First-principles data

* wurtzite GaN, substitutional cobalt on the gallium site (CoGa), charge +1, spin 5/2, about C3v symmetry, nucleus: Ga with 4 N at 1.94 to 1.96 Å, 5.2 Å from the atom with the most spin: HSE06 (remark: the isotropic part lacks core polarization) ⁶⁹Ga isotropic hyperfine coupling -1.60 MHz, ⁶⁹Ga anisotropic hyperfine parameter b (A∥ = a + 2b) 0.01 MHz